Computed values

Within MACE-MPA-0 (machine-learned potential), the lead hafnium titanium oxide Pb3HfTi2O9 (space group Pm) is found to have a volume of 14 Å³ per atom.

Within DFT-PBE, ZrSiO4 (space group P21) is found to have a mean distance from the Zr site to its 4 nearest neighbours of 2.037 Å.

the manganese zinc telluride MnZn2Te3 (space group Cm) (uniaxial strain ε = -0.8% along [100]) was studied in PET-OMat-S (machine-learned potential), where its energy relative to the unstrained cell equals 0.264 meV/atom and its uniaxial stress, positive in tension equals -0.358 GPa.

Within DFT-PBEsol, Fe2CoPd (space group Cmmm) (-1% biaxial strain in the (010) plane) is found to have a density of states within about 0.2 eV of the Fermi level of 0.758 states/eV per atom, a spin polarisation near the Fermi level of -56.79 %, a largest spin moment on one atom of 2.774 μB and a mean in-plane stress, positive in tension of -0.891 GPa.